Task: estimate the GGA-PBEsol result for the band of the Zn-O stretch of OH bonded to Zn (mixed with the Zn-O stretch of O bonded to Si and Zn; motion of the slab's own bonds; one mode per cell) at the reacting site before the step Zn-O-H* + Hf(NMe2)4 → Zn-O-Hf(NMe2)3* + HNMe2 (earlier: ZnMe2 binds at O-H and loses Me as CH4, then H2O replaces the grafted group's Me with OH, releasing CH4) on α-cristobalite SiO2(101) with a single-silanol density of 4.9 nm⁻² (simulation cell of 1.6 nm²) (remark: not checked against measurements; less sure, as it couples to atoms that were held).
Answer: out-of-plane IR intensity per cell 2.3 km/mol